Simulation summary

When PbTiO$_3$ (Amm2, #38) (+0.75% (001) biaxial strain) is calculated with PBE, the lowest optical phonon at the zone centre (negative if imaginary) is 48.51 cm⁻¹.

We ran PBEsol on SnCu (P4/nmm) and found that its lowest optical phonon at the zone centre (negative if imaginary) is 43.53 cm⁻¹.